DFT results

* orthorhombic germanium disulfide [Fdd2], Sb(Ge), 16b (0.12, 0.11, 0.27): r²SCAN+rVV10 with HSE06 band edges trap level E_t − E_v (0/+) 1.70 eV, donor ionization energy (0/+) 1.83 eV, acceptor ionization energy (−/0) 2.08 eV, trap depth E_c − E_t (−/0) 1.45 eV
* zinc-blende InP [F-43m], O on P's site: r2SCAN trap level E_t − E_v (0/+) 0.87 eV
* Ca2HfZrO6 (calcium hafnium zirconium oxide) [P21/c], vanadium incorporated on the Hf sublattice: r²SCAN with HSE06 band edges trap level E_t − E_v (0/+) 2.76 eV, donor ionization energy (0/+) 3.09 eV, acceptor ionization energy (−/0) 3.42 eV, trap depth E_c − E_t (−/0) 2.43 eV, trap level E_t − E_v (2−/−) 4.58 eV, trap depth E_c − E_t (2−/−) 1.28 eV
* NaZnP (sodium zinc phosphide) [P4/nmm], Va(Na): r²SCAN with HSE06 band edges acceptor ionization energy (−/0) 0.04 eV, trap depth E_c − E_t (−/0) 1.73 eV
* w-boron nitride [P63mc], Li(i): HSE06 trap level E_t − E_v (0/+) 6.41 eV, donor ionization energy (0/+) 0.12 eV
* hafnium oxide (HfO2) [Pca21], Ta(Hf)-La(Hf) pair: HSE06 (remark: some electrons of La_Hf–Ta_Hf(-5) may be the host's own; La_Hf–Ta_Hf(-5) may not be converged; some electrons of La_Hf–Ta_Hf(-6) may be the host's own; La_Hf–Ta_Hf(-6) may not be converged) trap level E_t − E_v (6−/5−) 5.80 eV, trap depth E_c − E_t (6−/5−) 0.28 eV
* Li2HPO3·H2O [P21/c], Mg(Li), 4e Wyckoff site, (x, y, z) = (0.19, 0.68, 0.61): HSE06 trap level E_t − E_v (−/+) 5.28 eV, trap depth E_c − E_t (−/+) 2.63 eV
* 4H-SiC [P63mc], W on C's site, site 2b at 1/3 2/3 0.44: r²SCAN with HSE06 band edges (remark: further charges may be stable) trap level E_t − E_v (2+/3+) 0.72 eV, trap depth E_c − E_t (2+/3+) 2.42 eV, trap level E_t − E_v (0/+) 1.88 eV, donor ionization energy (0/+) 1.26 eV, acceptor ionization energy (−/0) 3.00 eV, trap depth E_c − E_t (−/0) 0.14 eV; vs observed: SiC (4H, P63mc): defect level below the conduction band = 1.45 eV (for W, deep donor (+/0), approximate optical photoionization threshold, photo-induced absorption threshold)
* aluminum nitride (AlN), H(i)-O(N) pair: HSE06 trap level E_t − E_v (0/2+) 2.44 eV, trap depth E_c − E_t (0/2+) 3.16 eV
* CuAu-ordered Ga0.5Al0.5As [P-4m2], Mg(Ga): r²SCAN with HSE06 band edges acceptor ionization energy (−/0) 0.04 eV, trap depth E_c − E_t (−/0) 1.80 eV
* Y3InO6 [R-3], Y vacancy: HSE06 trap level E_t − E_v (+/2+) 0.85 eV, trap depth E_c − E_t (+/2+) 4.35 eV, trap level E_t − E_v (0/+) 1.21 eV, donor ionization energy (0/+) 3.99 eV, trap level E_t − E_v (3−/2−) 1.86 eV, trap depth E_c − E_t (3−/2−) 3.34 eV
* Ca2Ge7O16 [P-4b2], Ge on Ca's site: HSE06 (remark: further charges may be stable) trap level E_t − E_v (0/2+) 2.12 eV, trap depth E_c − E_t (0/2+) 2.98 eV
* α-Al2O3 [R-3c], Mn on Al's site: r²SCAN with HSE06 band edges (remark: further charges may be stable) trap level E_t − E_v (0/+) 3.30 eV, donor ionization energy (0/+) 4.80 eV, acceptor ionization energy (−/0) 4.26 eV, trap depth E_c − E_t (−/0) 3.83 eV
* Cu2HfTe3 (copper hafnium telluride) [C2/m], Va(Te), atomic position 4i: 0.42, 0, 0.64: r²SCAN with HSE06 band edges trap level E_t − E_v (0/2+) 0.28 eV, trap depth E_c − E_t (0/2+) 0.26 eV
* AgCuZnSiTe4 [I-4], Al(Zn): r²SCAN+rVV10 with HSE06 band edges (remark: further charges may be stable) trap level E_t − E_v (0/+) 0.97 eV, donor ionization energy (0/+) 0.01 eV
* ordered Ba0.5Ca0.5O [Pnma], Va(Ba): HSE06 trap level E_t − E_v (2−/0) 0.69 eV, trap depth E_c − E_t (2−/0) 3.57 eV